Simulation summary

LiCaHSiO4 (space group P21) by GGA-PBEsol -> mean distance from Li to its 6 nearest neighbours 2.262 Å
NaLiCu2Hf4Se10 (space group Amm2) by GGA-PBE -> mean distance from Li to its 6 nearest neighbours 2.820 Å